Simulation summary

PBEsol on HSE06 geometries predicts that nitrogen at an interstitial site in α-quartz SiO2 (charge 0, spin 1/2, about C1 symmetry, nucleus: Si with 3 O at 1.60 Å and 1 N at 1.74 Å, 2.56 Å from the atom with the most spin) (remark: the isotropic part lacks core polarization) has an isotropic ²⁹Si hyperfine coupling a of 19.0 MHz and an axial ²⁹Si hyperfine coupling b (A∥ = a + 2b) of 0.84 MHz.